Simulation summary

ZrV4W intermetallic in No. 216; optB88-vdW (remark: without LO-TO splitting); highest-frequency Γ mode without LO–TO splitting: 342 cm^-1
ZnH4O2BrCl in No. 8; GGA-PBEsol; formation energy per atom: -1.08 eV/atom